Computed values

Task: estimate the PBE result for Ni2SiO4 in Fd-3m.
Answer: magnetic moment per atom 0.0 μ_B/atom

Task: estimate the r2SCAN result for Li₃MnH₆ in #146.
Answer: theoretical band gap 0.6 eV

Task: estimate the r2SCAN+rVV10 result for Zr<sub>4</sub>SiTe<sub>2</sub>Cl<sub>2</sub> in #139 (remark: the magnetic order is undecided).
Answer: magnetic moment per atom 0.2 μ_B/atom

Q: What does r2SCAN give for MnTcO<sub>3</sub> in #148?
A: The E<sub>form</sub> is -1.8 eV/atom.